Calculated properties

According to ωB97M-V//ωB97X-D3(BJ), gaseous HfH3 (name: hafnium trihydride) (remark: a ground state's spin is unsure) has an adiabatic electron affinity of 0.44 eV.
At the B2GP-PLYP-D3(BJ)//ωB97X-D3(BJ) level, gaseous InF3(CO) (name: carbonyltrifluoroindium) (remark: not checked against measurements) shows an adiabatic electron affinity (the anion is in loosely held pieces) of 2.10 eV and an anion vertical detachment energy (the anion is in loosely held pieces) of 3.69 eV.
According to ωB97M-V//ωB97X-D3(BJ), gaseous Sc(NEtMe)(OH) (name: (ethylmethylamido)(hydroxo)scandium) (remark: not checked against measurements) has an adiabatic electron affinity (the anion is rearranged) of 0.63 eV.
At the ωB97M-V//ωB97X-D3(BJ) level, gaseous InMe2(C2H4) (name: (ethylene)dimethylindium) (remark: not checked against measurements) shows an adiabatic electron affinity (the anion is in loosely held pieces) of 1.04 eV.
At the r2SCAN-D4//ωB97X-D3(BJ) level, gaseous Mo(iPrCp)2 (name: bis(isopropylcyclopentadienyl)molybdenum) shows an adiabatic electron affinity of 0.56 eV.
At the r2SCAN-D4//ωB97X-D3(BJ) level, gaseous Fe(CO)4(NCMe) (name: (acetonitrile)tetracarbonyliron) (remark: not checked against measurements; the double hybrid and the other functionals disagree; the ion may have a lower form) shows an adiabatic electron affinity (the anion is in loosely held pieces) of 1.88 eV.
According to CCSD(T)//ωB97X-D3(BJ), gaseous SnH3(NEt2) (name: (diethylamido)trihydridotin) (remark: not checked against measurements; the ion is at best metastable) has an adiabatic electron affinity of -0.20 eV and an anion vertical detachment energy of 1.17 eV.